Compound	Symmetry	System	Functional	Remark	Interaction energy of the pair (negative for attraction) [eV]
Hf$_{3}$Ti$_{3}$TeS$_{5}$Se$_{6}$	P3	widely separated impurity pair	HSE06+D3(BJ)	doubtful: it includes the strain energy of another functional's geometry	-0.511
Cu$_{5}$SbAs$_{2}$Se$_{8}$	P1	widely separated impurity pair	LDA	doubtful: it includes the strain energy of another functional's geometry	-0.781
Zr5TaAsN5	P1, #1	pair in the middle configuration	r2SCAN+SOC	doubtful: it includes the strain energy of another functional's geometry	-1.129
CoRh$_{7}$Al$_{8}$	Fd-3m	widely separated impurity pair	HSE06	doubtful: it includes the strain energy of another functional's geometry	0.004
Cr$_{15}$Sb	Cm	pair in the middle configuration	PET-OMat-S (machine-learned potential)	doubtful: the cell, or its vacuum, may be too small for this result	-0.764
Na$_{10}$Pd$_{5}$S$_{9}$O	P1	pair in the middle configuration	r2SCAN	-	-0.080
Ge8Ru2AsP7	P1	close pair	SevenNet-0 (machine-learned potential)	-	0.022
In$_{2}$Ga$_{5}$GeP$_{2}$Sb$_{6}$	P1	widely separated impurity pair	HSE06	doubtful: it includes the strain energy of another functional's geometry	-0.169